First-principles data

PBE+D3 gives monoclinic Bi2 S1 Sb2 Te5 (space group Pm) (remark: doubtful: the gap is so narrow that the bands may be inverted) an effective mass of electrons of 0.21 m₀. r2SCAN predicts that GeSiSO3 (space group P1) has an effective mass of electrons of 0.52 m₀. PBE predicts that rhombohedral Se2 Sn1 Zn1 (space group R3m) (remark: doubtful) has an effective mass of electrons of 0.16 m₀. PBE+D3(BJ) predicts that triclinic Ge3 N4 O2 Si1 (space group P1) has an effective mass of electrons of 0.37 m₀. r²SCAN+rVV10 gives an atomically thin sheet of rhombohedral Bi1 Sb1 Se2 Te1 (space group R3m) (2 ML) an effective mass of electrons of 0.11 m₀. PBE gives rhombohedral Ga1 In1 O6 Sc2 (space group R3) an effective mass of electrons of 0.43 m₀. PBEsol predicts that triclinic Cd2 Mg1 S3 Te1 Zn1 (space group P1) has an effective mass of electrons of 0.15 m₀. PBEsol+D3 gives triclinic Al2 As5 In4 P1 (space group P1) an effective mass of electrons of 0.03 m₀. vdW-DF-cx gives an atomically thin sheet of rhombohedral Bi2 Te3 (space group R3̄m) (3 ML) an effective mass of electrons of 0.08 m₀. r²SCAN+D3(BJ) predicts that monoclinic S4 Sn1 Zr1 (space group P2/m) (remark: doubtful: the gap is so narrow that the bands may be inverted) has an effective mass of electrons of 0.42 m₀. r2SCAN gives an atomically thin sheet of Ge1 O1 an effective mass of electrons of 0.64 m₀. PBEsol gives Na4O12IBr3 (space group R3) (remark: doubtful) an effective mass of electrons of 2.26 m₀. PBE predicts that rhombohedral Hf1 O6 Pb2 Ti1 (space group R3m) has an effective mass of electrons of 1.38 m₀. AM05 gives TlTiAsSe5 (space group P-1) an effective mass of electrons of 0.71 m₀. rev-vdW-DF2 predicts that an atomically thin sheet of 1T-SnSe₂ (space group P3̄m1) (1L) has an effective mass of electrons of 0.33 m₀. PBEsol predicts that NaLaHf2O6 (space group Imm2) has an effective mass of electrons of 1.03 m₀.